BaVO6As in P21/c, monoclinic, at 600 K by r2SCAN => frequency ω at which the normalized cumulative κ_L reaches 50% 41 cm-1, frequency ω at which the normalized cumulative κ_L reaches 90% 269 cm-1
Ru2CaBa3O9 in P-3m1, trigonal, at 600 K by r2SCAN => cubic anharmonic force as a percentage of the harmonic force at classical thermal displacements 21, % of heat-carrying phonon scattering from 4ph processes 14, tunnelling contribution as a percentage of thermal conductivity 22